Computed values

| compound | space group | case | functional | remark | result |
|---|---|---|---|---|---|
| AgHgPS₄ | Pc, no. 7 | (101̄) face, terminated by a half layer of S, with 2 S beneath, from the bulk band edges | r2SCAN meta-GGA | - | ionization potential (IP) 5.96 eV |
| TaMnP | Pnma, no. 62 | (001) face, Mn-terminated, with P beneath | r2SCAN meta-GGA | - | electron work function 4.03 eV |
| MgCd2S3 | Imm2 | interstitial H | DD-RSH-CAM | - | ε(+1/-1) − Ev 2.81 eV; Ec − ε(+1/-1) 0.69 eV |
| YAl₃N₄ | Cm, no. 8 | nitrogen-site vacancy (VN), site at 0.57 0 0.27, multiplicity 2, Wyckoff letter a | r2SCAN with HSE06 band edges | further charges may be stable | ε(+3/+2) − Ev 0.67 eV; Ec − ε(+3/+2) 3.04 eV; ε(+2/+1) − Ev 1.58 eV; Ec − ε(+2/+1) 2.13 eV; ε(+1/0) − Ev 2.61 eV; Ec − ε(+1/0) 1.10 eV |